Simulation summary

Within r²SCAN, the Fe(C) defect in 4H-SiC (4H, C(k) site, q = +2, 2 unpaired electrons, off-center Fe) is found to have a distance r(Fe–Si) to the 2 nearest Si atoms adjacent to Fe or to its site before relaxation of 2.15 angstrom, a Fe–Si stretching force constant for the 2 nearest Si atoms among the neighbors of Fe and of its initial site of 12.8 eV/Å², an iron–silicon separation (3rd closest Si atom neighbouring Fe or its initial position) of 2.16 angstrom, a radial force constant for the 3rd shortest Fe–Si contact (counting Si atoms neighbouring Fe or its unrelaxed site) of 11.9 eV/Å², a shortest Fe–C distance among the neighbors of Fe and of its initial site of 2.29 angstrom and a longitudinal spring constant between iron and its nearest carbon atom among the neighbors of its relaxed and initial positions of 2.3 eV/Å².
Within HSE, the Fe(i) defect in diamond cubic Si (space group Fd-3m) (neutral defect with 2 unpaired electrons) (remark: from a small supercell, whose images affect the defect strongly) is found to have an interatomic separation r(Fe-Si) for the 4 Si atoms closest to Fe of 2.39 angstrom, a force constant k of the Fe–Si stretch (4 nearest Si atoms) of 3.1 eV/Å², a Fe–Si distance (5th to 10th nearest Si atoms) of 2.73 angstrom and a Fe–Si stretching force constant for the 5th to 10th nearest Si atoms of 1.1 eV/Å².